Al3PSb2 (I-4m2); r2SCAN; lowest optical phonon at the zone centre (negative if imaginary): 66.53 cm⁻¹; mean lattice thermal conductivity at 300 K: 32.91 W/(m K); lattice thermal conductivity across the c axis at 300 K: 36.33 W/(m K); mean lattice thermal conductivity at 300 K with a single isotope of each element: 33.70 W/(m K)
ZnCdSn2P2As2 (C2, no. 5), +3% [001] uniaxial strain; r2SCAN; lowest optical phonon at the zone centre (negative if imaginary): 62.08 cm⁻¹
Hf2InC MAX phase; PBEsol; lowest optical phonon at the zone centre (negative if imaginary): 47.20 cm⁻¹
HfPt2 (I4/mmm, no. 139); HSEsol; lowest optical phonon at the zone centre (negative if imaginary): 93.74 cm⁻¹